HSE06 run on triclinic Al2GaIn3AsSb5 in P1, #1 finished: formation enthalpy = -0.3 eV atom⁻¹
PET-OMAD-S (machine-learned potential) run on rhombohedral PtRu6 in R-3m, #166 finished: elastic stiffness constant C44 = 157.2 GPa, ν_VRH = 0.258, isotropic aggregate V_P = 6.311 km/s, v_t (polycrystal) = 3.603 km/s, Debye temperature (elastic) = 499.5 K